Calculated properties

| Crystal | Symmetry | Functional | Result |
|---|---|---|---|
| tetragonal PdNiSi (palladium nickel silicide) | P4/nmm | PET-OMat-S (machine-learned potential) | second-order elastic constant C44 62.29 GPa; ν_VRH 0.350; polycrystalline longitudinal sound velocity 5.640 km s⁻¹; polycrystalline transverse sound velocity 2.705 km s⁻¹; elastic-constant Debye temperature T_D 386.7 K |
| RhCu5 | Amm2 | LDA (VWN) | density of electronic states g(E) within roughly 0.2 eV on either side of the Fermi level 0.614 states/eV per atom |
| rhombohedral intermetallic Nb4W2AgCu | R-3m | DFT (PBEsol) | mean atomic volume 16 Å³ per atom |
| orthorhombic Cd3Hg2S5 (cadmium mercury sulfide) | Imm2 | GW (G0W0@r2SCAN) | computed band gap 1.1 eV |